First-principles data

* clean Si(100)-p(2×2) surface with asymmetric dimers, surface Si atom (bonded to 3 Si, and to Cl of the adsorbate; 0.3 Å below the adsorbate-free surface's top heavy atom) beside reacted Si2Cl6 (split into Cl5Si2 (on Si) and Cl (on Si)), at a coverage of 0.85/nm²: PBEsol ΔSCF on r²SCAN+rVV10 geometries (remark: its lab check passed, but had no case like this; other products may be lower) EB(Si 2p3/2) (adsorbate-free surface E_vac = 0, calibrated to one experimental line) 105.14 eV, ΔBE(Si 2p3/2) vs. the substrate peak 0.80 eV
* amorphous SiO2 after drying, with 1.4 free OH/nm² and exposed, strained Si centers, surface Si atom (bonded to 4 O, and to N of the adsorbate; 1.5 Å below the adsorbate-free surface's top heavy atom) beside intact adsorbed 1,2,4-triazole, at a coverage of 0.69/nm²: PBEsol ΔSCF on r²SCAN+rVV10 geometries (remark: its lab check passed, but had no case like this; one small patch, and a learned potential made the glass; the surface is metastable, as it has a lower form) EB(Si 2p3/2) (adsorbate-free surface E_vac = 0, calibrated to one experimental line) 109.02 eV, ΔBE(Si 2p3/2) vs. the substrate peak 0.45 eV
* clean (010)-oriented NiSi surface (Pnma convention, b shorter than a and c), Si atom (bonded to 3 C and N) of intact adsorbed SiMe3(NMe2), at a coverage of 0.89/nm²: RPBE ΔSCF on r²SCAN+rVV10 geometries (remark: its lab check passed, but had no case like this; the thin slab distorts; the surface is metastable, as it has a lower form; the hole is probably overscreened in this small cell) Si 2p3/2 XPS peak position on a Fermi-referenced binding-energy scale calibrated with one measured line 101.71 eV, ΔBE(Si 2p3/2) vs. the substrate peak 2.04 eV
* Si3N4(0001) (β phase, NH2: 6.0 nm⁻², NH: 6.0 nm⁻²), surface Si atom (bonded to 4 N; 2.9 Å below the surface's top heavy atom; one of 9 alike): PBEsol ΔSCF on r²SCAN+rVV10 geometries (remark: its lab check passed, but had no case like this) Si 2p3/2 photoelectron peak position on a vacuum-referenced binding-energy scale calibrated with one experimental line 104.59 eV